1. cubic Sr₈Al₇ in P2₁3, point defect Bᵢ: r2SCAN binding energy of a single interstitial B atom -0.56 eV, change in cell volume induced by one extra boron atom 9.1 Å^3, difference in total cell magnetic moment (with minus without one interstitial B atom) -2.29 Bohr magnetons
2. linnaeite (cobalt(II,III) sulfide), point defect Bᵢ: r2SCAN binding energy of a single interstitial B atom -1.03 eV, change in cell volume induced by one extra boron atom 4.7 Å^3, difference in total cell magnetic moment (with minus without one interstitial B atom) 1 Bohr magnetons
3. hexagonal Ta₅Al₃C in P6₃/mcm, point defect Bᵢ: r2SCAN binding energy of a single interstitial B atom -1.58 eV, change in cell volume induced by one extra boron atom 7.5 Å^3, difference in total cell magnetic moment (with minus without one interstitial B atom) 0.00 Bohr magnetons
4. Nb3Al2C in P4132, interstitial B: r2SCAN binding energy of a single interstitial B atom -1.32 eV, change in cell volume induced by one extra boron atom 7.5 Å^3, difference in total cell magnetic moment (with minus without one interstitial B atom) 0.00 Bohr magnetons
5. MnP-type palladium monogermanide in Pnma, point defect Bᵢ: LDA binding energy of a single interstitial B atom -2.57 eV, change in cell volume induced by one extra boron atom 12.3 Å^3, difference in total cell magnetic moment (with minus without one interstitial B atom) 0.00 Bohr magnetons
6. monoclinic Hf₃C₂O in C2/m, point defect Bᵢ: r2SCAN (remark: with one O atom pushed out of its site) binding energy of a single interstitial B atom -1.44 eV, change in cell volume induced by one extra boron atom 11.8 Å^3
7. orthorhombic scandium(II) oxide in Pmmn, point defect Bᵢ: r2SCAN binding energy of a single interstitial B atom -0.89 eV, change in cell volume induced by one extra boron atom 8.3 Å^3, difference in total cell magnetic moment (with minus without one interstitial B atom) 1.78 Bohr magnetons
8. L12 Cu₃Al, point defect Bᵢ: r2SCAN (remark: sensitive to the k-mesh) binding energy of a single interstitial B atom -1.72 eV
9. cubic CoAl₂ in Fd-3m, point defect Bᵢ: r2SCAN binding energy of a single interstitial B atom -0.07 eV, change in cell volume induced by one extra boron atom 11.1 Å^3, difference in total cell magnetic moment (with minus without one interstitial B atom) 0.00 Bohr magnetons
10. tetragonal Fe₄Pt in I4/m, point defect Bᵢ: r2SCAN binding energy of a single interstitial B atom -1.36 eV, change in cell volume induced by one extra boron atom 8.6 Å^3, difference in total cell magnetic moment (with minus without one interstitial B atom) -1.52 Bohr magnetons
11. monoclinic MgHg₂Te₃ in Cc, point defect Bᵢ: r2SCAN+rVV10 binding energy of a single interstitial B atom -3.02 eV, change in cell volume induced by one extra boron atom 5.0 Å^3, difference in total cell magnetic moment (with minus without one interstitial B atom) 0.00 Bohr magnetons
12. rhombohedral scandium(III) oxide in R-3c, point defect Bᵢ: r2SCAN binding energy of a single interstitial B atom -4.70 eV, change in cell volume induced by one extra boron atom 7.8 Å^3, difference in total cell magnetic moment (with minus without one interstitial B atom) 1 Bohr magnetons
13. hexagonal Nb₃AlC₂ in P6₃/mmc, point defect Bᵢ: r2SCAN binding energy of a single interstitial B atom -1.26 eV, change in cell volume induced by one extra boron atom -1.4 Å^3, difference in total cell magnetic moment (with minus without one interstitial B atom) 0.00 Bohr magnetons
14. tetragonal ScTi₂Al₅ in I4/mmm, point defect Bᵢ: r2SCAN binding energy of a single interstitial B atom -0.28 eV, change in cell volume induced by one extra boron atom 9.6 Å^3, difference in total cell magnetic moment (with minus without one interstitial B atom) 1.79 Bohr magnetons
15. tetragonal GaTi₈N₄ in I4/m, point defect Bᵢ: LDA binding energy of a single interstitial B atom -0.30 eV, change in cell volume induced by one extra boron atom 6.1 Å^3, difference in total cell magnetic moment (with minus without one interstitial B atom) 0.00 Bohr magnetons
16. Cu3Au-type MnNi₃, point defect Bᵢ: r2SCAN binding energy of a single interstitial B atom 0.41 eV, change in cell volume induced by one extra boron atom 7.5 Å^3, difference in total cell magnetic moment (with minus without one interstitial B atom) 0.55 Bohr magnetons
17. triclinic Mg₄ZrN₄ in P-1, point defect Bᵢ: r2SCAN binding energy of a single interstitial B atom -1.13 eV, change in cell volume induced by one extra boron atom 3.9 Å^3, difference in total cell magnetic moment (with minus without one interstitial B atom) 1 Bohr magnetons
18. orthorhombic Pt₅Al₃ in Pbam, point defect Bᵢ: r2SCAN binding energy of a single interstitial B atom -2.00 eV, change in cell volume induced by one extra boron atom 13.3 Å^3, difference in total cell magnetic moment (with minus without one interstitial B atom) 0.00 Bohr magnetons
19. Pd6Al5 in Immm, interstitial B: r2SCAN (remark: with the framework broken) binding energy of a single interstitial B atom -1.38 eV
20. monoclinic Pd₇Au₅ in C2/m, point defect Bᵢ: r2SCAN binding energy of a single interstitial B atom 0.93 eV, change in cell volume induced by one extra boron atom 8.9 Å^3, difference in total cell magnetic moment (with minus without one interstitial B atom) 0.00 Bohr magnetons
21. C54 TiSi2 in Fddd, interstitial B: r2SCAN binding energy of a single interstitial B atom -0.61 eV, change in cell volume induced by one extra boron atom 4.5 Å^3, difference in total cell magnetic moment (with minus without one interstitial B atom) 0.00 Bohr magnetons
22. orthorhombic magnesium silicon nitride in Pna2₁, point defect Bᵢ: r2SCAN (remark: with the framework broken) binding energy of a single interstitial B atom -5.19 eV
23. trigonal TaNbC in P3m1, point defect Bᵢ: r2SCAN binding energy of a single interstitial B atom 0.16 eV, change in cell volume induced by one extra boron atom 5.7 Å^3, difference in total cell magnetic moment (with minus without one interstitial B atom) 0.00 Bohr magnetons
24. cubic CaCu₆O₈ in Fm-3m, point defect Bᵢ: r2SCAN binding energy of a single interstitial B atom 5.20 eV, change in cell volume induced by one extra boron atom 20.8 Å^3, difference in total cell magnetic moment (with minus without one interstitial B atom) 2.24 Bohr magnetons
25. tetragonal NbPd₆Cd in P4/mmm, point defect Bᵢ: r2SCAN binding energy of a single interstitial B atom 0.69 eV, change in cell volume induced by one extra boron atom 8.4 Å^3, difference in total cell magnetic moment (with minus without one interstitial B atom) 0.00 Bohr magnetons
26. tetragonal BiIn₃Te₄ in I4/mmm, point defect Bᵢ: r2SCAN+rVV10 binding energy of a single interstitial B atom -2.27 eV, change in cell volume induced by one extra boron atom 34.1 Å^3, difference in total cell magnetic moment (with minus without one interstitial B atom) 0.00 Bohr magnetons
27. wurtzite-derived beryllium silicon nitride, point defect Bᵢ: r2SCAN (remark: with the framework broken) binding energy of a single interstitial B atom -7.36 eV
28. YZrPd6 in P4/mmm, interstitial B: r2SCAN binding energy of a single interstitial B atom 0.81 eV, change in cell volume induced by one extra boron atom 7.8 Å^3, difference in total cell magnetic moment (with minus without one interstitial B atom) 0.00 Bohr magnetons
29. D03 Fe₃Co, point defect Bᵢ: r2SCAN (remark: sensitive to the k-mesh) binding energy of a single interstitial B atom -1.27 eV
30. monoclinic Sr₂AuGe₂ in C2/m, point defect Bᵢ: r2SCAN (remark: with the framework broken) binding energy of a single interstitial B atom -0.92 eV
31. cubic Ti₃NiAl₂C in Fd-3m, point defect Bᵢ: r2SCAN binding energy of a single interstitial B atom 0.52 eV, change in cell volume induced by one extra boron atom 3.5 Å^3, difference in total cell magnetic moment (with minus without one interstitial B atom) 0.00 Bohr magnetons
32. W2N3 in Cm, interstitial B: r2SCAN binding energy of a single interstitial B atom -1.51 eV, change in cell volume induced by one extra boron atom 3.1 Å^3, difference in total cell magnetic moment (with minus without one interstitial B atom) 0.00 Bohr magnetons